MS-PBEl gives rhombohedral Sc2SeS (space group R-3m) a density of states within about 0.2 eV of the Fermi level of 0.478 states/eV per atom, a mean Fermi velocity of 4.054 10⁵ m/s and an energy relative to the R3m structure of 15.91 meV/atom.